galena (PbS) [Fm-3m], interstitial Si by DD-RSH-CAM (remark: a lower state may be missing; spin-orbit coupling matters here, and is left out; this method missed its lab check) => transition level (2+/4+) above Ev 0.48 eV, transition level (2+/4+) below Ec 0.11 eV
Nb3Al [Pm-3n], free-standing 0.46 nm thick (100) film, 3 atomic layers, both faces Al/Nb-terminated, 300 K, current along the less conductive in-plane <100> axis by r2SCAN (remark: not checked against measurements; magnetic here, unlike the bulk, perhaps spuriously; functionals differ widely on its moments) => ballistic conductance per unit width G/W 3.18 G₀/nm, ballistic conductance normalised to cross-sectional area 0.541 ×10¹⁵ S/m², ballistic conductance per area normalized to the bulk value 0.561, conductivity normalised by its bulk value at the same constant τ 0.741, relative contribution of the majority spin channel to the total ballistic conductance 66 %
β-Si3N4(0001) with surface densities of 6.0 nm⁻² for NH2 and 6.0 nm⁻² for NH, band of the C-C stretch of CH3 bonded to C (mixed with the N-C stretch of CH2 bonded to C and N; Si-N stretch of NH bonded to Hf and Si; the lower in wavenumber of 2 such; 2 modes per cell) at the reacting site after the step N-H* + Hf(NEtMe)4 → N-Hf(NEtMe)3* + HNEtMe, lateral cell size 1.5 nm² by PBEsol (remark: such values missed their lab check in r2SCAN+rVV10; the product may have lower forms) => intensity-weighted band center in the harmonic approximation 862 1/cm
diamond cubic silicon [Fd-3m], selenium–gold defect pair (Se_{Si}–Au_{Si}), charge +2, spin 1/2, about Cs symmetry, nucleus: Si with 4 Si at 2.35 to 2.36 Å, 3.74 Å from the atom with the most spin by DD-PBE0 on HSE06 geometries => integrated spin magnetization in the atom's Voronoi volume 0.022 electrons
reaction Si2Cl6* → 2 SiCl3* on Co/Si-terminated CoSi(100) precovered with 20.5 Co per nm², simulation cell of 1.17 nm² in the surface plane by r2SCAN+rVV10//rev-vdW-DF2 (remark: the same calculation in rev-vdW-DF2 missed its lab check on clean surfaces' barriers; the energy of spin polarization is rev-vdW-DF2's; it may split as it lands; the path may rise further; only an estimate, as no saddle converged; the slab's lower magnetic state isn't used; further bonds break past the saddle; the top lies below the separated reactants or products) => Ea from the adsorbed reactant -0.01 eV
gallium zinc oxide (amorphous, 5 Ga per 1 Zn), H atom (no metal; nearest O at 2.62 and 2.70 Å; H at 0.746 Å) at an O vacancy with two H 2.3 and 2.4 Å away (charge +1; as H2; the missing O was bonded to 3 Ga; the metals nearest to the vacant site are Ga at 1.7 Å, Ga at 2.6 Å, Ga at 2.8 Å, Ga at 2.9 Å and Ga at 3.4 Å) by r2SCAN (remark: a learned potential made the glass; this form is never the stable one in HSE06) => atomic s spin population ρs in the PAW sphere 0.003 electrons
ordered Hf0.5Zr0.5O2 [Pc], hydrogen–magnesium defect pair (H_{i}–Mg_{Hf}), polar orthorhombic phase, Hf and Zr in alternate (001) planes, charge 0, spin 1/2, about C1 symmetry, nucleus: O with 2 Hf at 2.02 to 2.22 Å and 1 Zr at 2.17 Å, 2.59 Å from the atom with the most spin by HSE06 (remark: this charge is never the stable one) => p-orbital spin population in the atom's PAW sphere 0.064 electrons
amorphous InGaZnO4 with a low mass density of 4.75 g cm⁻³, Zn atom (bonded to 3 O and 1 H; to 4 O without the defect; 1.87 Å from the defect) at an O vacancy holding two H (charge 0; as two H on metals; the missing O was bonded to 1 In and 3 Zn; nearest metals Zn at 1.8 Å, In at 1.9 Å, Zn at 2.0 Å, Zn at 3.2 Å and Zn at 3.2 Å) by r2SCAN (remark: not checked against measurements; a learned potential made the glass; includes a lasting rearrangement of the glass; with the core hole its sign may differ) => initial-state Zn 1s core-level shift (CLS) from the mean Zn binding energy in the defect-free film 0.94 eV, initial-state chemical shift of the Zn 1s XPS binding energy from the same atom's defect-free value 0.72 eV
h-boron nitride, vacancy–beryllium defect pair (V_{N}–Be_{B}), at the measured lattice, charge +1, spin 1/2, about Cs symmetry, nucleus: B with 3 N at 1.40 to 1.48 Å, 2.57 Å from the atom with the most spin, mean of 2 alike by HSE06 (remark: this charge is never the stable one) => CQ(¹¹B) 3.62 MHz, EFG asymmetry (Vxx − Vyy)/Vzz 0.43, integrated spin magnetization in the atom's Voronoi volume 0.003 electrons, s contribution to the site's PAW-sphere spin magnetisation 0.001 electrons, p-orbital spin population in the atom's PAW sphere 0.002 electrons
bixbyite indium oxide, vacancy–gallium defect pair (V_{In}–Ga_{In}), first In site 6-coordinate by O, mean 2.19 Å, second In site 6-coordinate by O, mean 2.19 Å, spin-only moments 0 μB (charge -1) and 1 μB (charge -2), charge -1 in a higher-lying local minimum by HSE06 (remark: one charge is never the lowest (negative U)) => configuration-coordinate difference ΔQ between the q = -1 and q = -2 equilibrium geometries 5.86 amu^½ Å, largest atom displacement on changing charge state, -1/-2 0.89 Å
unsupported (0001) film of hexagonal (P-3m1) La2O3, 6 cation layers thick, indexed on a 3.9 × 3.9 × 6.1 Å cell, 2×2 supercell, clean, 1 Y substituting for La per 53 Å² cell in the second cation layer by one-shot HSE06 on r2SCAN+rVV10 orbitals and geometries (remark: not checked against measurements; the k-mesh can miss a band edge) => vacuum level on the side nearer the dopants minus the valence band edge energy 6.33 eV, IP (far surface) 6.31 eV, electron affinity (EA) at the face closest to the dopants 0.87 eV, electron affinity (E_vac − EC), far face 0.85 eV, theoretical bandgap energy (counting any surface states) 5.46 eV
monoclinic HfO2(001) hydroxylated to 7.6 bridged OH groups/nm², F atom (bonded to B, and to Hf of the surface) of intact adsorbed BF3, surface concentration Γ = 0.95 nm⁻² by r2SCAN ΔSCF on r2SCAN+rVV10 geometries (remark: its lab check passed, but had no case like this) => F 1s BE (vs. E_vac of the adsorbate-free surface, one-point calibration to experiment) 691.33 eV
isolated W atom on Rh(111) precovered with 1/4 monolayer of N by RPBE (remark: not checked against measurements; the added element's arrangement is assumed) => lowest-barrier direction's hop activation energy 1.173 eV
W-doped 2H-MoS2 (P63/mmc) with 4.17% of Mo sites substituted (7.7×10²⁰ cm⁻³), bulk layered crystal, ordered array of neutral dopants, lattice fixed at undoped r2SCAN+rVV10, site symmetry -6m2 by r2SCAN+rVV10 (remark: not checked against measurements) => average W nearest-neighbor distance 2.403 Å, off-centre displacement of tungsten 0.00 Å, average first-shell distance around the replaced atom in the undoped lattice 2.405 Å
bare Si(001)-(2×1) surface, biaxial strain −1.5%, neutral Te atom on Si's site, 2.29 nm² slab cell by HSE06-D3(BJ)//r2SCAN+rVV10 (remark: r2SCAN+rVV10 missed its lab check; its electronic state is in doubt; may include the trapping of the dopant's carrier) => segregation energy to the 2nd atomic layer from the 9th (negative = energetically favored) -1.65 eV, segregation energy to the 3rd atomic layer from the 9th, between the dimer rows (negative = energetically favored) -0.81 eV, segregation energy from the ninth to the fourth atomic layer (between the dimer rows), negative if favourable -0.66 eV, ΔE_seg (L9 → L6), <0 favourable -0.32 eV
hydroxylated (101) face of α-cristobalite SiO2 with 4.9 OH nm⁻² present as single silanols, band of the C-C stretch of CH2 bonded to two C (mixed with the bend of CH bonded to two C and Ir; rock of CH2 bonded to two C; the 3rd highest in wavenumber of 4 such; one mode per cell) at the reacting site after the step O-H* + Ir(EtCp)(cod) → O-Ir(cod)* + EtCpH (cod = 1,5-cyclooctadiene), lateral cell size 1.6 nm² by PBEsol (remark: another conformer than in r2SCAN+rVV10; the product may have lower forms) => average length of the bonds undergoing the stretching vibration 1.525 Å